With hybrid DFT (HSE06), we obtain for Pd substituting for Lu in fergusonite LuNbO4 (C2/c) (1 in 4) an a-axis lattice constant of 6.887 Å, a lattice parameter b of 10.95 Å, a lattice parameter c of 4.980 Å, a mean distance between the dopant and its 8 nearest neighbours of 2.376 Å and a change in cell volume per atom of -0.601 %.

Calculations on Zr6Ru5Pd (Immm) with DFT (r2SCAN) yield a calculated VBM–CBM gap of 0.0 eV.

Calculations on a neutral N monovacancy (V_N) (next to 1 In, 3 Sc and 2 Y) in Y2Sc3In3N8 (Cmm2) (32-atom cell, chemical potentials of the pure elements) with PET-OMat-S (machine-learned potential) yield a defect formation enthalpy ΔHf of 2.8 eV.

With rev-vdW-DF2, we obtain for Sn2PtSe6 (R-3) (remark: doubtful: two programs disagree under rev-vdW-DF2) a CBM effective mass of 0.59 mₑ.

Calculations on a neutral Mn monovacancy (V_Mn) in H2MnAsO5 (C2/c) (36 atoms/cell) with DFT (r2SCAN) (remark: not the ground state) yield a calculated HOMO-LUMO energy gap ΔEHL of 0.580 eV.

Calculations on P at the Se position (P_Se) (site 1 of 2) in NbWS3Se (P3m1) (25% P substitution) with r2SCAN+rVV10 yield a density of electronic states g(E) within roughly 0.4 eV on either side of the Fermi level of 0.463 states/eV per atom.

With DFT-PBEsol, we obtain for Cl substituting for F (site 3 of 3) in Mg2AgF5 (Cmcm) (1 in 30) a calculated largest energy gap near the Fermi level of 2.040 eV and a calculated HOMO-LUMO energy gap ΔEHL of 2.040 eV.

Calculations on LaRh4Ge2 (P42/mnm) with hybrid DFT (HSE06) yield a density of electronic states g(E) within roughly 0.4 eV on either side of the Fermi level of 0.477 states/eV per atom.

With r2SCAN+D3(BJ), we obtain for Mo2WVSe5Te3 (Pm) a formation energy of -0.5 eV/atom.

Calculations on Mn3FeB3C (Pm) with DFT (r2SCAN) (remark: doubtful: the cell and its end members may not have kept one structure) yield a Mn3FeB4–Mn3FeC4 mixing energy (Pm endmembers as reference) of 32.45 meV per atom.

With SevenNet-0+D3(BJ) (machine-learned potential), we obtain for La3LuO4Bi4S8 (I4mm) a cell volume per atom of 22 Å^3/atom.

Calculations on Hf at the Ta position (Hf_Ta) in TaW5Mo3 (P-1) (site fraction 1/4) with hybrid DFT (HSE06) (remark: doubtful: it includes the strain energy of another functional's geometry) yield a ΔE_sub of 0.6 eV.

With DFT (r2SCAN), we obtain for Al at the Pb position (Al_Pb) (3-fold site) in red lead (Pb3O4) (site fraction 1/12) a lattice parameter c of 6.774 Å, a mean distance between the dopant and its 3 nearest neighbours of 1.763 Å and a change in cell volume per atom of -4.192 %.

Calculations on CoCuAl2 (Fm-3m) with EAM (force field) yield a bulk elastic modulus of 80 GPa.

Calculations on Mn2Fe5 (P-1) with DFT-PBEsol yield a bulk elastic modulus of 243 GPa.

Calculations on a neutral Te monovacancy (V_Te) (site 5 of 6) in BiSb2GaTe6 (Cm) (30 atoms/cell) with rVV10 (remark: doubtful: the average over energy may be far from the value at the Fermi level itself, and can even change the other way) yield a density of electronic states g(E) within roughly 0.4 eV on either side of the Fermi level of 0.322 states/eV per atom.